Compound	Case	Method	Remark	Result
gaseous Si(CH3)3(OC6H5)	-	ωB97X-D3(BJ)	-	dipole moment 1.30 D
free pair of neutral helium and bromine atoms	lowest-lying state found, taken as positive with the positive pole at Br	scalar-relativistic r²SCAN	-	dipole moment (1.3 Å apart) -1.79 D; dipole moment (1.4 Å apart) -1.51 D; dipole moment (1.5 Å apart) -1.28 D; dipole moment (1.6 Å apart) -1.09 D; dipole moment (1.8 Å apart) -0.77 D; dipole moment (2 Å apart) -0.52 D
gaseous Rh(iPr-amd)(chd)	chd: 1,3-cyclohexadiene, iPr-amd: N,N'-diisopropylacetamidinato	PBE0-D3(BJ)	-	dipole moment 1.49 D; HOMO energy -5.31 eV; calculated HOMO-LUMO gap 4.56 eV; zero-point energy 969.1 kJ/mol; standard entropy at 298 K 604 J/(mol K); harmonic wavenumber of the strongest infrared band 1568 cm-1
gaseous InHMeCl	name: chlorohydrido(methyl)indium	ωB97M-V without VV10//ωB97X-D3(BJ)	-	dipole moment 3.35 D
gaseous Ta(CF3)Cl4	-	PBE0-D3(BJ)	-	dipole moment 2.05 D; HOMO energy -8.98 eV; calculated HOMO-LUMO gap 5.34 eV; zero-point energy 49.6 kJ/mol; standard entropy at 298 K 466 J/(mol K); harmonic wavenumber of the strongest infrared band 1177 cm-1
gaseous YCl3(PMe3)	-	PBE0-D3(BJ)	-	dipole moment 5.39 D; HOMO energy -8.17 eV; calculated HOMO-LUMO gap 7.05 eV; zero-point energy 307.8 kJ/mol; standard entropy at 298 K 505 J/(mol K); harmonic wavenumber of the strongest infrared band 359 cm-1
gaseous TaCl3(OiPr)2	-	PBE0-D3(BJ)	-	dipole moment 4.41 D; HOMO energy -8.28 eV; calculated HOMO-LUMO gap 5.88 eV; zero-point energy 526.4 kJ/mol; standard entropy at 298 K 581 J/(mol K); harmonic wavenumber of the strongest infrared band 1038 cm-1
gaseous SiH2	name: silylene	ωB97M-V without VV10//ωB97X-D3(BJ)	-	dipole moment 0.00 D; mean static electronic polarizability 5.32 Å³
free pair of neutral aluminum and xenon atoms	lowest-lying state found, taken as positive with the positive pole at Xe	scalar-relativistic r²SCAN	-	dipole moment (3.25 Å apart) 1.28 D; dipole moment (3.5 Å apart) 0.86 D
gaseous CuH	-	ωB97X-D3(BJ)	-	dipole moment 3.02 D
gaseous HfF2(NH3)	name: amminedifluorohafnium	ωB97M-V without VV10//ωB97X-D3(BJ)	the spin-orbit correction may lower a closed shell slightly too much	dipole moment 6.22 D
gaseous Ga(NEt2)3	-	PBE0-D3(BJ)	-	dipole moment 0.36 D; HOMO energy -5.63 eV; calculated HOMO-LUMO gap 5.41 eV; zero-point energy 1093.7 kJ/mol; standard entropy at 298 K 658 J/(mol K); harmonic wavenumber of the strongest infrared band 2950 cm-1